Simulation summary

## K2LaRuO6 (Fm-3m)
PBEsol+DMFT results
maximum PM-phase persistent d-shell moment: 0.499 Bohr magnetons
maximum instantaneous local moment of a d shell: 1.762 Bohr magnetons